DFT results

the Al2CO (11-20) surface (space group No. 187) (3.4 Å thick film) was studied in LDA, where its computed bandgap energy equals 2.18 eV. Pt2Al3 (space group No. 164) was studied in r2SCAN, where its mean density of states in a window of roughly ±0.4 eV centred on E_F equals 0.176 states/eV per atom. Within PBE, Ti4CoIrNi2Si4 (space group No. 6) is found to have an average bond length from Ir to its 4 closest atoms of 2.395 Å and an average bond length from Co to its 4 closest atoms of 2.352 Å. the CsICl2 (10-10) surface (space group No. 166) (7.2 Å thick film) was studied in r2SCAN, where its surface energy equals 0.12 J/m^2.